Calculated properties

compound; symmetry; functional; maximum on-site magnetic moment [μB]; volume magnetization μ0M [T]; energetic preference for ferromagnetism over the lowest-lying alternative ordering [meV per magnetic atom]
orthorhombic CsMn2SbS; Cmcm, orthorhombic; r2SCAN+rVV10; 3.99; 0.00; -389.1